KSr(CO3)F in P-6m2 by r²SCAN → enthalpy of formation -2.60 eV per atom